Simulation summary

pyrite CoS₂ / r2SCAN+rVV10 / density 4.90 g/cm³ / cohesive energy 4.22 eV/atom / states at Fermi level 0.318 per eV per atom [experiment: density 4.8213 g/cm³ (300 K)]
Cr₂GeO₅ (space group P4₁) / r2SCAN+U / density 5.09 g/cm³ / energy above competing phases 42 meV/atom
CrNbP₃ (space group Pmc2₁) / r2SCAN+rVV10 / density 5.35 g/cm³ / energy above competing phases 136 meV/atom / cohesive energy 4.81 eV/atom / states at Fermi level 0.18 per eV per atom
ZnGa2SiN4 (space group P3m1) / r²SCAN / density 5.43 g/cm³ / energy above competing phases 237 meV/atom / cohesive energy 4.44 eV/atom
AgF₂MoO₄P (space group P1̄) / r2SCAN+rVV10 / density 4.24 g/cm³ / energy above competing phases 187 meV/atom / cohesive energy 4.85 eV/atom
BaO₄Pt₃ (space group Pm3̄n) / r²SCAN / density 12.20 g/cm³ / energy above competing phases 172 meV/atom / cohesive energy 4.88 eV/atom / states at Fermi level 0.15 per eV per atom
Cu₈F₆₀NiTa₁₀ (space group I4/m) / r2SCAN+U / density 3.03 g/cm³
orthorhombic Ga₂Se₃ / r2SCAN+rVV10 / density 5.08 g/cm³ / cohesive energy 3.52 eV/atom [experiment: Ga2Se3 (phase not stated): cohesive energy 3.37 eV per atom (heats of formation)]
SbSc₂Te₅ (space group P1) / r2SCAN+rVV10 / density 5.63 g/cm³ / energy above competing phases 49 meV/atom / cohesive energy 3.86 eV/atom
Mn4Cu2Au2N (space group I4/mmm) / r²SCAN / density 10.25 g/cm³ / energy above competing phases 39 meV/atom / cohesive energy 3.91 eV/atom / states at Fermi level 0.36 per eV per atom
AlN₅Sr₃W (space group Cmcm) / r²SCAN / density 4.84 g/cm³ / energy above competing phases 321 meV/atom / cohesive energy 5.04 eV/atom
CaSe₂Ti (space group Pmmn) / r²SCAN / density 4.53 g/cm³ / energy above competing phases 75 meV/atom / cohesive energy 4.68 eV/atom / states at Fermi level 0.10 per eV per atom
Al₂GaO₆Sc (space group Pna2₁) / r²SCAN / density 4.37 g/cm³ / energy above competing phases 35 meV/atom / cohesive energy 6.22 eV/atom
D022-GeMn₃ / r²SCAN / density 7.12 g/cm³ / cohesive energy 3.54 eV/atom / states at Fermi level 0.547 per eV per atom
As₃Au₅Fe₂ (space group Fmmm) / r2SCAN+rVV10 / density 12.36 g/cm³ / energy above competing phases 250 meV/atom / cohesive energy 3.64 eV/atom / states at Fermi level 0.33 per eV per atom
Fe₂H₃KMn₃O₁₁ (space group P6₃/m) / r2SCAN+U / density 4.27 g/cm³
BaN₄Ti₂Zn (space group P2₁3) / r2SCAN+rVV10 / density 5.06 g/cm³ / energy above competing phases 34 meV/atom / cohesive energy 5.43 eV/atom
CrO₇SiTe (space group P1̄) / r2SCAN+rVV10 / density 4.78 g/cm³ / energy above competing phases 47 meV/atom / cohesive energy 5.06 eV/atom / states at Fermi level 0.08 per eV per atom
B₅Lu₃O₁₂ (space group Pmna) / r²SCAN / density 7.05 g/cm³ / energy above competing phases 1 meV/atom / cohesive energy 7.00 eV/atom
P₄Sb₂Zn₃ (space group P2₁/c) / r2SCAN+rVV10 / density 4.55 g/cm³ / energy above competing phases 29 meV/atom / cohesive energy 2.96 eV/atom
La2MgMnO6 (space group R-3) / r2SCAN+U / density 6.45 g/cm³ / energy above competing phases -76 meV/atom
Cu2InGaS4 (space group I-42m) / r²SCAN / density 4.60 g/cm³ / energy above competing phases 3 meV/atom / cohesive energy 3.78 eV/atom
La₂NbO₄ (space group I4̄2m) / r²SCAN / density 6.24 g/cm³ / energy above competing phases 453 meV/atom / cohesive energy 6.51 eV/atom
In₄O₁₄Os₃Tc (space group R3̄m) / r²SCAN / density 8.85 g/cm³ / energy above competing phases 44 meV/atom / cohesive energy 5.09 eV/atom